First-principles data

When C2H4N4O (space group P21/c) is calculated with r2SCAN+rVV10, the distance to the next valence band is 0.00 eV.